{"compound": "rhombohedral ThOI2", "space_group": "R3m, rhombohedral", "system": "2D form, 4 layers", "method": "r2SCAN+D3(BJ)-ATM", "electron affinity [eV]": 4.13}
{"compound": "InAlSe3", "system": "neutral Se-site vacancy (next to 1 Al) in a sheet, 45-atom cell", "method": "MS1", "remark": "doubtful", "electron affinity [eV]": 4.39}
{"compound": "monoclinic Be2ZnTe3", "space_group": "Cc, monoclinic", "system": "(010) slab, 12.2 Å film", "method": "HSE", "electron affinity [eV]": 3.07}
{"compound": "tetragonal Al2GeTe", "space_group": "I-42d, tetragonal", "system": "(110) slab, 10.5 Å film", "method": "HSE", "electron affinity [eV]": 4.24}
{"compound": "ZrO2", "system": "slab cut parallel to the (001) plane, about 8 Å thick, with S for the outermost O", "method": "DFT-LDA", "electron affinity [eV]": 5.48}
{"compound": "triclinic Lu4Hf3O12", "space_group": "P-1, triclinic", "system": "(110) slab, 7.8 Å film", "method": "HSE", "electron affinity [eV]": 1.84}
{"compound": "monoclinic InSb3STe5", "space_group": "Cm, monoclinic", "system": "2D form, 1 layer", "method": "r2SCAN+D4", "remark": "doubtful", "electron affinity [eV]": 4.60}
{"compound": "monoclinic SrInClBr2", "space_group": "P2_1/m, monoclinic", "system": "(010) slab, 7.1 Å film", "method": "r2SCAN+SOC", "electron affinity [eV]": 1.90}
{"compound": "GaAl2N2P", "space_group": "P3m1", "system": "(11-20) surface, 10.0 Å film", "method": "HISS", "electron affinity [eV]": 3.58}
{"compound": "hexagonal SrHOCl", "space_group": "P6_3mc, hexagonal", "system": "(11-20) slab, 10.3 Å film", "method": "vdW-DF3-opt2", "electron affinity [eV]": 2.08}
{"compound": "monoclinic Ga4BNP4", "space_group": "Cm, monoclinic", "system": "(010) slab, 5.4 Å film", "method": "WC", "electron affinity [eV]": 4.94}
{"compound": "tetragonal Cd3Hg2S4Se", "space_group": "I-4m2, tetragonal", "system": "(100) slab, 4.2 Å film", "method": "DFT-LDA", "electron affinity [eV]": 4.20}
{"compound": "monoclinic GeSi5", "space_group": "P2_1/m, monoclinic", "system": "(010) slab, 3.9 Å film, hydrogen-capped", "method": "r2SCAN+rVV10", "electron affinity [eV]": 2.82}
{"compound": "monoclinic GeTe2", "space_group": "C2/c, monoclinic", "system": "(001) slab, 17.2 Å film", "method": "HSE", "remark": "doubtful: this k-mesh is coarse for a metal", "electron affinity [eV]": 4.74}
{"compound": "trigonal Sr2TeBr2", "space_group": "P-3m1, trigonal", "system": "(11-20) slab, 9.5 Å film", "method": "HSE", "electron affinity [eV]": 2.00}
{"compound": "CsCNSe", "space_group": "Pnma", "system": "(100) surface, 8.1 Å film", "method": "HSEsol", "electron affinity [eV]": 1.33}
{"compound": "PtTe2", "system": "sheet", "method": "WC", "electron affinity [eV]": 3.95}
{"compound": "Ga3As2Sb", "space_group": "Cmc21", "system": "(110) surface, 8.1 Å film", "method": "DFT-LDA", "electron affinity [eV]": 3.90}
{"compound": "monoclinic HfTiPt2Se8", "space_group": "C2, monoclinic", "system": "2D form, 2 layers", "method": "rVV10", "remark": "doubtful: the k-points may have missed a band edge, or a crossing of bands", "electron affinity [eV]": 4.89}
{"compound": "monoclinic AsP", "space_group": "P2_1/m, monoclinic", "system": "2D form, 3 layers", "method": "MS1", "electron affinity [eV]": 4.26}
{"compound": "Zr3Se4Te2", "space_group": "C2/m", "system": "sheet, 2 layers", "method": "r²SCAN", "electron affinity [eV]": 5.09}
{"compound": "trigonal PbI2", "space_group": "P3m1, trigonal", "system": "2D form, 1 layer", "method": "DFT-LDA", "electron affinity [eV]": 4.16}
{"compound": "TiCl3", "space_group": "C2/c", "system": "sheet, 2 layers", "method": "r2SCAN+D3(BJ)", "electron affinity [eV]": 5.16}
{"compound": "Cu2TeCl6", "space_group": "R-3", "system": "sheet, 1 layer", "method": "HSE06+D3", "electron affinity [eV]": 3.96}
{"compound": "monoclinic CsRbHOCl", "space_group": "Cm, monoclinic", "system": "(010) slab, 12.9 Å film", "method": "r²SCAN", "electron affinity [eV]": 0.99}
{"compound": "triclinic Bi3Sb3S4Te5", "space_group": "P1, triclinic", "system": "2D form, 2 layers", "method": "rVV10", "remark": "doubtful", "electron affinity [eV]": 4.61}
{"compound": "Sr2SnI6", "space_group": "C2/m", "system": "sheet, 1 layer", "method": "r2SCAN+rVV10", "electron affinity [eV]": 3.54}
{"compound": "tetragonal AgInGeO4", "space_group": "I-4, tetragonal", "system": "(100) slab, 8.1 Å film", "method": "SOGGA", "electron affinity [eV]": 5.96}
{"compound": "orthorhombic CdZn4Se4Te", "space_group": "Imm2, orthorhombic", "system": "(010) slab, 4.1 Å film", "method": "r²SCAN", "electron affinity [eV]": 3.27}
{"compound": "monoclinic CuC4N2H4Cl2", "space_group": "C2/m, monoclinic", "system": "2D form, 1 layer", "method": "r2SCAN+D3(BJ)-ATM", "electron affinity [eV]": 4.62}
{"compound": "orthorhombic CsGaBr4", "space_group": "Pnma, orthorhombic", "system": "(001) slab, 10.0 Å film", "method": "PBEsol+SOC", "electron affinity [eV]": 3.60}
{"compound": "orthorhombic Ba5Sb4", "space_group": "Cmce, orthorhombic", "system": "(001) slab, 13.5 Å film", "method": "r²SCAN", "electron affinity [eV]": 1.74}